Calculated properties

[r²SCAN+D3(BJ)] CuZnSe₂(112̄0) surface (space group R3m), 5.9 Å slab (remark: doubtful: it includes the strain energy of another functional's geometry): surface energy σ = 0.67 J m-2
[PBEsol] BC₂N(110) surface (space group P222₁), 7.7 Å slab: surface energy σ = 3.29 J m-2